First-principles data

* tin zinc oxide (Sn₂ZnO₃) in P2₁/m, No. 11: r²SCAN+rVV10 length of lattice vector a 6.023 angstrom, b 3.961 angstrom, lattice parameter c 8.684 angstrom, density 5.660 g cm⁻³, ⟨d_NN⟩ 2.088 angstrom, cell angle beta (conventional cell) 96.54 °
* CsRbLiSb in P21/m: GGA-PBEsol length of lattice vector a 6.816 angstrom, b 6.485 angstrom, lattice parameter c 7.442 angstrom, density 3.620 g cm⁻³, ⟨d_NN⟩ 3.220 angstrom, cell angle beta (conventional cell) 104.5 °
* cesium rubidium tungsten oxide (CsRbWO₄) in I4̄, No. 82, in the unit cell of CsRbOsO₄: GGA-PBEsol calculated smallest valence-to-conduction band gap at the same k-point 4.535 eV
* Sn₅S₂SeTe₂ in R3̄m, No. 166: r²SCAN ΔE_f -0.33 eV atom⁻¹